Simulation summary

According to r2SCAN meta-GGA, ZnBeS2 (I-42d) (at 600 K) has a median MFP of heat-carrying phonons of 93 nm, a median group velocity of heat-carrying phonons of 3.3 km/s and a median phonon lifetime (heat-carrying modes) of 29 ps.

According to r2SCAN meta-GGA, beryllium metaphosphate (BeP2O6) (P2_1/c) (absolute temperature 300 K) has a median MFP of heat-carrying phonons of 7.2 nm, a median group velocity of heat-carrying phonons of 3.0 km/s and a median phonon lifetime (heat-carrying modes) of 3.0 ps.

According to r2SCAN meta-GGA, divanadium carbide (V2C) (P-3m1) (absolute temperature 300 K) has a median MFP of heat-carrying phonons of 140 nm, a median group velocity of heat-carrying phonons of 3.9 km/s and a median phonon lifetime (heat-carrying modes) of 28 ps.

According to r2SCAN meta-GGA, C15 NbCo2 (Fd-3m) (at 300 K) has a median MFP of heat-carrying phonons of 20 nm, a median group velocity of heat-carrying phonons of 2.2 km/s and a median phonon lifetime (heat-carrying modes) of 11 ps.

At the r2SCAN meta-GGA level, Fe2CaSrAs2F2 (P4mm) (absolute temperature 300 K) shows a median MFP of heat-carrying phonons of 22 nm, a median group velocity of heat-carrying phonons of 2.4 km/s and a median phonon lifetime (heat-carrying modes) of 9.2 ps.

At the r2SCAN+rVV10 level, AlInBa2Te5 (Cmc2_1) (absolute temperature 300 K) shows a median MFP of heat-carrying phonons of 8.0 nm, a median group velocity of heat-carrying phonons of 1.4 km/s and a median phonon lifetime (heat-carrying modes) of 6.2 ps.

According to r2SCAN meta-GGA, OsPS (P2_1/c) (absolute temperature 600 K) has a median MFP of heat-carrying phonons of 77 nm, a median group velocity of heat-carrying phonons of 3.6 km/s and a median phonon lifetime (heat-carrying modes) of 20 ps.

According to r2SCAN meta-GGA, LiUNbO6 (P21/c) (at 300 K) has a median MFP of heat-carrying phonons of 25 nm, a median group velocity of heat-carrying phonons of 2.5 km/s and a median phonon lifetime (heat-carrying modes) of 7.3 ps.

According to r2SCAN+rVV10, DyNaSe2 (R-3m) (absolute temperature 300 K) has a median MFP of heat-carrying phonons of 19 nm, a median group velocity of heat-carrying phonons of 1.7 km/s and a median phonon lifetime (heat-carrying modes) of 12 ps.

According to r2SCAN+rVV10, CaBiSe2F (P4/nmm) (at 300 K) has a median MFP of heat-carrying phonons of 9.6 nm, a median group velocity of heat-carrying phonons of 1.9 km/s and a median phonon lifetime (heat-carrying modes) of 5.3 ps.

According to r2SCAN meta-GGA, Ga2Au2Se3S (C2) (absolute temperature 300 K) has a median MFP of heat-carrying phonons of 32 nm, a median group velocity of heat-carrying phonons of 1.5 km/s and a median phonon lifetime (heat-carrying modes) of 18 ps.

At the r2SCAN+rVV10 level, TiK8As4 (Fd-3m) (absolute temperature 300 K) shows a median MFP of heat-carrying phonons of 18 nm, a median group velocity of heat-carrying phonons of 1.9 km/s and a median phonon lifetime (heat-carrying modes) of 8.1 ps.

At the r2SCAN+U level, FeMgP2O7 (P-1) (absolute temperature 600 K) shows a median MFP of heat-carrying phonons of 12 nm, a median group velocity of heat-carrying phonons of 3.3 km/s and a median phonon lifetime (heat-carrying modes) of 3.1 ps.

According to r2SCAN meta-GGA, MnSrLi3N3 (R-3) (absolute temperature 600 K) has a median MFP of heat-carrying phonons of 20 nm, a median group velocity of heat-carrying phonons of 3.8 km/s and a median phonon lifetime (heat-carrying modes) of 4.6 ps.

At the r2SCAN+U level, Zn2MnP2O8 (P2_1/c) (absolute temperature 300 K) shows a median MFP of heat-carrying phonons of 10 nm, a median group velocity of heat-carrying phonons of 2.4 km/s and a median phonon lifetime (heat-carrying modes) of 4.1 ps.

At the r2SCAN meta-GGA level, Ca2PtO4 (Cmmm) (at 300 K) shows a median MFP of heat-carrying phonons of 55 nm, a median group velocity of heat-carrying phonons of 3.2 km/s and a median phonon lifetime (heat-carrying modes) of 17 ps.